A surface Mo atom (bonded to 10 Mo, and to Al of the adsorbate; 0.1 Å below the adsorbate-free surface's top heavy atom; one of 2 alike) beside the adsorbed product of the step AlMe3 → AlMe2* + Me* on uncovered (110) face of molybdenum (coverage 0.89 per nm²) was studied in RPBE ΔSCF on r2SCAN+rVV10 geometries (remark: its lab check passed, but had no case like this; the product may have lower forms), where its core-level Mo 3d5/2 binding energy (from the Fermi level, calibrated to one measured line) equals 227.50 eV and its core-level Mo 3d5/2 binding-energy shift (relative to the substrate's own line) equals -0.40 eV.
A Mo atom (in Cl3Mo; bonded to 3 Cl, and to 7 Al of the surface) of the adsorbed product of the step MoCl4* → MoCl3* + Cl* (earlier: MoCl5 dissociates at its bond to Cl) on uncovered (111) face of aluminum (coverage 0.91 per nm²) was studied in r2SCAN ΔSCF on r2SCAN+rVV10 geometries (remark: its lab check passed, but had no case like this; its calibration, in a metal, may not carry over; the product may have lower forms; less sure for a transition metal in a compound), where its core-level Mo 3d5/2 binding energy (from the Fermi level, calibrated to one measured line) equals 227.35 eV.
A Mo atom (bonded to 6 F, and to 2 O of the surface) of intact adsorbed MoF6 on hydroxylated monoclinic HfO₂ (1̄11) facet with 2.3 terminal OH and 2.3 μ-OH groups per nm² (coverage 0.76 per nm²) was studied in HSE06 ΔSCF on r2SCAN+rVV10 geometries (remark: its lab check passed, but had no case like this; partly dissociated, with a bond stretched by over 18%; its calibration, in a metal, may not carry over; less sure, as electrons probably drifted into a level that the hole pulls down; functionals disagree widely; less sure for a transition metal in a compound), where its core-level Mo 3d5/2 binding energy (from the vacuum level of the adsorbate-free surface, calibrated to one measured line) equals 240.79 eV.
The mean line of the regular Mo atoms inside the monolayer MoS2 in a stack of h-BN on monolayer MoS2 was studied in r2SCAN ΔSCF on HSE06+D3(BJ) geometries (remark: one small model of the interface), where its core-level Mo 3d5/2 binding energy (from the valence band maximum of monolayer MoS2, calibrated to one measured line) equals 228.47 eV.
A Mo atom (in F5Mo; bonded to 5 F, and to O of the surface) of reacted MoF6 (split into F5MoO (with O from the slab, on Ti) and F (on Ti)) on OH-terminated anatase TiO₂(001) (4.7 terminal OH nm⁻²) (coverage 0.78 per nm²) was studied in r2SCAN ΔSCF on r2SCAN+rVV10 geometries (remark: its lab check passed, but had no case like this; the real surface's full reconstruction is left out; its calibration, in a metal, may not carry over; other products may be lower; less sure, as electrons probably drifted into a level that the hole pulls down; functionals disagree widely; less sure for a transition metal in a compound), where its core-level Mo 3d5/2 binding energy (from the vacuum level of the adsorbate-free surface, calibrated to one measured line) equals 240.05 eV.
Within PBEsol ΔSCF on r2SCAN+rVV10 geometries, a Mo atom (bonded to 6 F, and to N of the surface) of intact adsorbed MoF6 on clean (100) facet of the cubic polymorph of TaN (distorted structure) (coverage 0.65 per nm²) (remark: its lab check passed, but had no case like this; the thin slab distorts; the surface is metastable, as it has a lower form; the slab is probably too thin, so it may be 0.4 eV off; its calibration, in a metal, may not carry over; at best metastable, as a reacted form is lower; less sure for a transition metal in a compound) is found to have a core-level Mo 3d5/2 binding energy (from the Fermi level, calibrated to one measured line) of 229.97 eV.
A Mo atom (bonded to 1 O at 2.27 Å, 8 Mo at 2.61 to 3.21 Å and 1 Al at 2.78 Å; in the electrode's outer plane) in a stack of amorphous Al2O3 between Mo(110) electrodes was studied in PBEsol ΔSCF on r2SCAN geometries (remark: atoms' shifts narrowly missed their lab check; one small model of the interface; the stack has a lower, rebuilt form), where its core-level Mo 3d5/2 binding energy (from the Fermi level, calibrated to one measured line) equals 227.95 eV, its core-level Mo 3d binding-energy shift (relative to the mean line inside the electrode) equals -0.18 eV, its initial-state part of the Mo 3d shift (relative to the mean line inside the electrode) equals -0.06 eV and its final-state (screening) part of the Mo 3d shift (relative to the mean line inside the electrode) equals -0.12 eV.
Within r2SCAN ΔSCF on r2SCAN+rVV10 geometries, a Mo atom (bonded to 2 O and 2 Cl, and to O of the surface) of intact adsorbed MoO2Cl2 on Ir(111) with one fcc-bound O atom per four top-layer Ir atoms (2×2 periodicity) (coverage 0.98 per nm²) (remark: its lab check passed, but had no case like this; its calibration, in a metal, may not carry over; a bond of the surface opens; less sure for a transition metal in a compound) is found to have a core-level Mo 3d5/2 binding energy (from the Fermi level, calibrated to one measured line) of 230.22 eV.
Within RPBE ΔSCF on r2SCAN+rVV10 geometries, a Mo atom (in F4Mo; bonded to 4 F, and to W of the surface) of reacted MoF6 (split into F4Mo (on W) and 2 × F (on W)) on uncovered (110) face of tungsten (coverage 0.88 per nm²) (remark: its lab check passed, but had no case like this; its calibration, in a metal, may not carry over; other products may be lower; less sure for a transition metal in a compound) is found to have a core-level Mo 3d5/2 binding energy (from the Fermi level, calibrated to one measured line) of 228.77 eV.
A Mo atom (in Cl3H2MoN; bonded to N and 3 Cl, and to O of the surface) of the adsorbed product of the step O-MoCl4* + NH3 → O-MoCl3(NH2)* + HCl (earlier: MoCl5 binds at O-H and loses Cl as HCl) on α-cristobalite SiO₂(101) with 4.9 Q³ silanols/nm² (coverage 0.61 per nm²) was studied in HSE06 ΔSCF on r2SCAN+rVV10 geometries (remark: its lab check passed, but had no case like this; its calibration, in a metal, may not carry over; the product may have lower forms; about the mean of a spin-split line; functionals disagree widely; less sure for a transition metal in a compound), where its core-level Mo 3d5/2 binding energy (from the vacuum level of the adsorbate-free surface, calibrated to one measured line) equals 238.81 eV.
A Mo atom (bonded to 5 Cl, and to 3 Ru of the surface) of intact adsorbed MoCl5 on uncovered (0001) face of ruthenium (coverage 0.99 per nm²) was studied in r2SCAN ΔSCF on r2SCAN+rVV10 geometries (remark: its lab check passed, but had no case like this; its calibration, in a metal, may not carry over; about the mean of a spin-split line; less sure for a transition metal in a compound), where its core-level Mo 3d5/2 binding energy (from the Fermi level, calibrated to one measured line) equals 228.50 eV.
Within r2SCAN ΔSCF on r2SCAN+rVV10 geometries, a Mo atom (bonded to 6 C) of intact adsorbed Mo(CO)6 on (1̄11)-oriented monoclinic ZrO₂ after surface hydroxylation (4.5 × 10¹⁴ OH/cm² in bridging sites) (coverage 0.75 per nm²) (remark: its lab check passed, but had no case like this; its calibration, in a metal, may not carry over; less sure for a transition metal in a compound) is found to have a core-level Mo 3d5/2 binding energy (from the vacuum level of the adsorbate-free surface, calibrated to one measured line) of 234.25 eV.